crystal & space group & functional & remark & excess enthalpy over a mechanical mixture of P63mc CdSe and P63mc ZnSe [meV atom⁻¹] \\
\hline
ZnCd5Se6 & P31m & LDA (VWN) & doubtful: it includes the strain energy of another functional's geometry & 3.434 \\
CdZn$_{5}$Se$_{6}$ & P31m & WC & - & 2.974 \\
Zn2CdSe3 & Cmc21 & Stillinger-Weber (force field) & - & 7.058 \\